Simulation summary

HfZrO4 (Pc), Sb on Hf's site, polar orthorhombic phase, Hf and Zr in alternate (001) planes, charge -2, spin 1/2, about C1 symmetry, nucleus: Zr with 7 O at 2.08 to 2.29 Å, 3.33 Å from the atom with the most spin by HSE06 (remark: hardly checked against measurements for such a metal; this charge is never the stable one; a lower, rearranged state exists; much of the isotropic part may be the PAW potential's error; the isotropic part is numerically unsure by about 3 MHz; the orbital term is left out, and may be large; the isotropic part lacks core polarization) => ⁹¹Zr isotropic hyperfine coupling constant 40.7 MHz
m-ZrO2, F_i-H_i associate, charge -1, spin 1/2, about C1 symmetry, nucleus: Zr with 7 O at 2.11 to 2.30 Å and 1 H at 2.43 Å, with the most spin by PBEsol on HSE06 geometries (remark: hardly checked against measurements for such a metal; this charge is never the stable one; much of the isotropic part may be the PAW potential's error; the isotropic part is numerically unsure by about 3 MHz; the orbital term is left out, and may be large; the isotropic part lacks core polarization) => ⁹¹Zr isotropic hyperfine coupling constant 39.3 MHz